Computed values

crystal & case & functional & remark & result \\
\hline
the aqueous cleavage of the Zn-O bond of Zn(OH)(H2O)2-OIn(OH)2(H2O) (a cluster model of an oxide of In, Ga, Zn or Sn, such as IGZO or ITO) by HF2⁻ & 3 further explicit waters, etchant at 1 mol/L, a path on which the metal first binds the new group & ωB97M-V/SMD//B3LYP-D4 & this method missed its lab check; the change with temperature is unreliable; the metal has fewer neighbors than in many solids, so may react far more easily than its film; the metal may hold too few waters; ωB97M-V's barriers on metals are below measured ones; forms with a further bridge, which can be much lower, were left out & Gibbs energy barrier at 80 °C (largest rise from the reactants or any minimum reached first, even off the path) 31.1 kJ/mol; log10 of the Eyring rate per bond in s⁻¹ (80 °C, 1 mol/L of etchant) 8.3 \\
reaction in which H₂O₂ oxidizes the Si-Si bond of the silicon model cluster SiF₃-SiH₂SiH₃ in water & with 3 extra water molecules treated explicitly, 1 mol L⁻¹ etchant, oxidation via a multistep mechanism & ωB97M-V/SMD//B3LYP-D4 & this method missed its lab check; the change with temperature is unreliable & Gibbs energy barrier at 80 °C (largest rise from the reactants or any minimum reached first) 69.4 kJ/mol; log10 of the Eyring rate per bond in s⁻¹ (80 °C, 1 mol/L of etchant) 2.6 \\
Si-C bond oxidation of the low-k SiCOH model cluster Si(OH)F₂-CH₃ by aqueous H₂O₂/F⁻ & microsolvated by 3 additional waters, 1 M etchant with its components preassociated, oxidation via a stepwise route & ωB97M-V/SMD//B3LYP-D4 & this method missed its lab check; the change with temperature is unreliable; probably too high, as this functional overestimates saddles with a long O-O bond & Gibbs energy barrier at 80 °C (largest rise from the reactants or any minimum reached first) 139.8 kJ/mol; log10 of the Eyring rate per bond in s⁻¹ (80 °C, 1 mol/L of preassociated etchant) -7.8 \\
aqueous W-O scission with HF as the etching species (WO₂(OH)-OWO₂OH cluster for WO₃) & 1 further explicit water, 1 mol/L etchant, metal-first pathway (the new group binds the metal first) & ωB97M-V/SMD//B3LYP-D4 & this method missed its lab check; the change with temperature is unreliable; the vibrations don't confirm a saddle; the metal has fewer neighbors than in many solids, so may react far more easily than its film; the metal may hold too few waters; ωB97M-V's barriers on metals are below measured ones; forms with a further bridge, which can be much lower, were left out & Gibbs energy barrier at 80 °C (largest rise from the reactants or any minimum reached first) 51.2 kJ/mol; log10 of the Eyring rate per bond in s⁻¹ (80 °C, 1 mol/L of etchant) 5.3 \\
Zn-O bond cleavage in Zn(OH)(H₂O)₂-OSn(OH)₃ (a cluster model for In, Ga, Zn or Sn oxides such as IGZO or ITO) by aqueous H₃PO₄ & pathway with the entering group first bound to the metal, at 1 M etchant with 3 more explicit waters & ωB97M-V/SMD//B3LYP-D4 & this method missed its lab check; the change with temperature is unreliable; the metal has fewer neighbors than in many solids, so may react far more easily than its film; the metal may hold too few waters; ωB97M-V's barriers on metals are below measured ones; forms with a further bridge, which can be much lower, were left out & Gibbs energy barrier at 80 °C (largest rise from the reactants or any minimum reached first) 16.5 kJ/mol \\
aqueous cleavage of the Si-Ge bond of Si(OH)-Ge at a corner of a ten-atom cage cut from silicon and capped with H, as on a (111) face, with Si elsewhere (a cluster model of SiGe) by F⁻ & 3 extra explicit H2O, [etchant] = 1 M, associative pathway & ωB97M-V/SMD//B3LYP-D4 & this method missed its lab check; the change with temperature is unreliable; ωB97M-V's barriers for Ge and SiGe are far above those from measured etch rates & Gibbs energy barrier at 80 °C (largest rise from the reactants or any minimum reached first) 66.6 kJ/mol; log10 of the Eyring rate per bond in s⁻¹ (80 °C, 1 mol/L of etchant) 3.0 \\
aqueous reaction of OH⁻ with [Ga(OH)₃-OSi(OH)₃]⁻ (a cluster representing a silicate of Ga) that breaks the Ga–O bond & explicit solvation by 3 extra waters, 1 molar etchant, hydrolytic mechanism & ωB97M-V/SMD//B3LYP-D4 & this method missed its lab check; the change with temperature is unreliable; continuum solvation is poor at so high a charge; the metal has fewer neighbors than in many solids, so may react far more easily than its film; the metal may hold too few waters; ωB97M-V's barriers on metals are below measured ones; forms with a further bridge, which can be much lower, were left out & Gibbs energy barrier at 80 °C (largest rise from the reactants or any minimum reached first) 36.6 kJ/mol; log10 of the Eyring rate per bond in s⁻¹ (80 °C, 1 mol/L of etchant) 7.4 \\
H₃PO₄ attack on cluster-modeled low-k organosilicate (Si(CH₃)(OH)₂-OSiH₃) in water with Si-O bond rupture & 1 further explicit water, etchant at 1 mol/L, associative path & ωB97M-V/SMD//B3LYP-D4 & this method missed its lab check; the change with temperature is unreliable & Gibbs energy barrier at 80 °C (largest rise from the reactants or any minimum reached first) 100.7 kJ/mol; log10 of the Eyring rate per bond in s⁻¹ (80 °C, 1 mol/L of etchant) -2.0; Gibbs energy barrier at 160 °C (largest rise from the reactants or any minimum reached first) 115.5 kJ/mol; log10 of the Eyring rate per bond in s⁻¹ (160 °C, 1 mol/L of etchant) -1.0 \\